- Y$_{5}$Rh$_{3}$ [P$\bar{1}$, #2]: r2SCAN volume 24 Å³/atom
- Y$_{2}$NiC$_{4}$ [Ibam, #72]: r2SCAN interband ε2 (0.5 eV) 29, interband ε2 (0.75 eV) 23, interband ε2 (1 eV) 21, interband ε2 (1.25 eV) 17, interband ε2 (1.5 eV) 16, interband ε2 (2 eV) 12
- LiMgRhF$_{6}$ [P4$_{2}$nm, #102]: r2SCAN mean electron mass 3.10 m_e
- Pt6CuZn10 [P-31m]: r2SCAN mean Bader basin volume (Pt) 19.9 Å³, mean Bader basin volume (Cu) 12.8 Å³, mean Bader basin volume (Zn) 11.5 Å³